{"compound": "ZrNb2W", "space_group": "Fm-3m, no. 225", "method": "DFT (r2SCAN)", "formation enthalpy [eV/atom]": 0.09}
{"compound": "Sc3Ga5O12", "space_group": "Pm, no. 6", "method": "DFT (r2SCAN)", "formation enthalpy [eV/atom]": -2.74}
{"compound": "MoAlGe", "space_group": "Fdd2", "method": "DFT (r2SCAN)", "formation enthalpy [eV/atom]": -0.26}
{"compound": "KAu5", "space_group": "P6/mmm, no. 191", "method": "DFT (r2SCAN)", "formation enthalpy [eV/atom]": -0.25}
{"compound": "ZnInCl3", "space_group": "P1, no. 1", "method": "DFT (r2SCAN)", "formation enthalpy [eV/atom]": -1.22}
{"compound": "AgSn4Se8", "space_group": "R-3m", "method": "r2SCAN+rVV10", "formation enthalpy [eV/atom]": -0.41}
{"compound": "Sr2GeSe2S2", "space_group": "Ama2, no. 40", "method": "r2SCAN+rVV10", "formation enthalpy [eV/atom]": -1.60}
{"compound": "HfNbAs", "space_group": "Pnma, no. 62", "method": "DFT (r2SCAN)", "formation enthalpy [eV/atom]": -0.89}
{"compound": "Sr2Cu2ZrSe5", "space_group": "C2/m, no. 12", "method": "hybrid DFT (HSE06)", "formation enthalpy [eV/atom]": -1.46}
{"compound": "MgTlIn", "space_group": "P-62m", "method": "DFT (r2SCAN)", "formation enthalpy [eV/atom]": 0.01}
{"compound": "Ba2PdGa7", "space_group": "P-4m2, no. 115", "method": "DFT (r2SCAN)", "formation enthalpy [eV/atom]": -0.55}
{"compound": "cubic antiperovskite Sr3BiN", "method": "r2SCAN+rVV10", "formation enthalpy [eV/atom]": -1.11}
{"compound": "Li2HgPb", "space_group": "Fm-3m, no. 225", "method": "r2SCAN+rVV10", "formation enthalpy [eV/atom]": -0.33}
{"compound": "Hf3Zr2Si4", "space_group": "P21/c, no. 14", "method": "DFT (r2SCAN)", "formation enthalpy [eV/atom]": -0.92}
{"compound": "1T-HfSe2", "space_group": "P-3m1", "method": "r2SCAN+D4", "formation enthalpy [eV/atom]": -1.55}
{"compound": "ordered Ga0.5Al0.5As0.5P0.5", "space_group": "R3m, no. 160", "method": "DFT (r2SCAN)", "formation enthalpy [eV/atom]": -0.58}